DFT results

formula & case & functional & remark & log10(r_net / s⁻¹) per site at 150 °C, competing reactions neglected & log10(r_net / s⁻¹) per site at 250 °C, competing reactions neglected & log10(r_net / s⁻¹) per site at 350 °C, competing reactions neglected & log10(r_net / s⁻¹) per site at 450 °C, competing reactions neglected \\
\hline
H-covered Si₀.₅Ge₀.₅(100)-(2×1) in which both atoms of every dimer carry one H each & reaction Ge-H* + MoOCl4 → Ge-Cl* + MoHOCl3, 1.22 nm² supercell, gas pressure 10 Pa & transition-state theory on HSE06-D3(BJ)//r2SCAN+rVV10 & r2SCAN+rVV10 missed its lab check on sticking probabilities; an electron probably moves on adsorption; its electronic state is in doubt; one random arrangement of the alloy; with estimated vibrations & 1.5 & 1.1 & 0.8 & 0.7 \\